[PBEsol] SrLaAgSe₃ (space group Cmcm), Hᵢ (q = 0) defect, 36 atoms per supercell (remark: doubtful): calculated maximum gap around the Fermi energy = 0.775 eV
[r2SCAN+D3(BJ)] Pt₄Se₇Te (space group P3m1), As_Se defect (site 1 of 7), 1 out of 21: substitution energy = 0.15 eV
[r2SCAN] BaIrGeO6 (space group P312), (11-20) surface, 5.1 Å film (remark: not the ground state): E_surf = 0.63 J m⁻²
[r2SCAN+SOC] PtPd₃Te₈ (space group P3̄m1): DOS within ~0.4 eV of E_F = 0.455 states/eV per atom
[HSE06] PoO2 (space group Fm-3m): calculated maximum gap around the Fermi energy = 2.583 eV, calculated HOMO-LUMO energy gap ΔE_HL = 2.583 eV
[optPBE-vdW] Zr₃PtN(110) surface (space group Cmcm), film 12.8 angstroms in thickness: work function = 3.47 eV
[r2SCAN] Y₅CuGa₄(101) surface (space group P4/mmm), film 6.8 angstroms in thickness: work function = 3.57 eV
[SevenNet-0 (machine-learned potential)] Ti3Pt (space group Pm-3n), Pd substituting for Pt, 1 in 8: substitution energy = 1.04 eV
[PBEsol] MnPt₆Ni₅ (space group P2/m): cell parameter a = 4.488 Å, cell length b = 5.370 Å, cell parameter along the c axis = 6.461 Å, ρ = 16.22 g cm⁻³, mean NN distance = 2.607 Å, β (conventional cell) = 92.88 °
[vdW-DF-C09] Co₂Al₅ (space group P6₃/mmc), Mn_Co defect (6-fold site), 1 out of 8 (remark: doubtful: it includes the strain energy of another functional's geometry): substitution energy = 1.73 eV
[r2SCAN] zinc cyanamide (space group I4̄2d), Ga_Zn defect, 1 out of 12: substitution energy = 1.77 eV
[r2SCAN] LaY2In9 (space group P4/mmm), Ta substituting for Y, 1 in 4: cell parameter a = 4.641 Å, cell parameter along the c axis = 13.81 Å, ⟨d_NN⟩ (dopant site, 12-fold coordination) = 3.175 Å, change in cell volume per atom = -2.269 %